Simulation summary

L12 AuCu3
functional: PBEsol
DOS within ~0.2 eV of E_F: 0.296 states/eV per atom
average Fermi velocity: 8.492 10⁵ m/s

Mn3CP [Cmcm]
functional: r2SCAN
DOS within ~0.2 eV of E_F: 0.442 states/eV per atom
spin polarisation in the vicinity of the Fermi level: -17.89 %
max. atomic spin moment m_s: 2.749 μ_B